formula, case, method, remark, "average ICOHP(F–Zr) (added F bound to 3 Zr, one or more of which sit over 0.6 Å above it) [eV]", average F-Zr bond order (ICOBI) for added F bonded to 3 Zr (at least one of them more than 0.6 Å above the F)
"F-modified m-ZrO2(001) with 7.5 nm⁻² bridge-bonded F, after 2:1 F-for-O substitution of 5.6 O nm⁻²", "periodic surface cell, 1.07 nm² in area", r²SCAN+rVV10, from a provisional projection, -2.43, 0.25